Simulation summary

PBE+D3(BJ) gives the In_Sn defect in a sheet of tin(IV) oxide (In doping level: 14.3%) a WF of 8.42 eV. MACE-MPA-0 (machine-learned potential) gives the V_Si^{0} defect (next to 2 C) in orthorhombic disilicon carbide [Imm2, No. 44] (30-atom supercell, Si-rich conditions) a defect formation energy of 0.83 eV. PET-OMat-S (machine-learned potential) gives YPtCd [I4mm] a K0 of 84 GPa. r²SCAN gives a (110) slab of cubic boron nitride [F-43m, No. 216] (6.4 Å thick film) a specific surface energy of 2.99 J m-2. PBEsol predicts that Pb substituting for Ti in TiNb2CN2 [P-3m1] (1 in 4) has a mean density of states in a window of roughly ±0.4 eV centred on EF of 0.402 states/eV per atom. PBE gives the (001) surface of Pt2Mo-type VNi2 [Immm] (3.8 Å film) (remark: doubtful: it includes the strain energy of another functional's geometry) a specific surface energy of 2.66 J m-2. PBEsol predicts that a (001) slab of orthorhombic nickel monogermanide (8.6 Å thick film) has a WF of 4.56 eV. MACE-MPA-0 (machine-learned potential) predicts that Fe2HfO4 [Fd-3m] has a volume of 12.6 A^3/atom.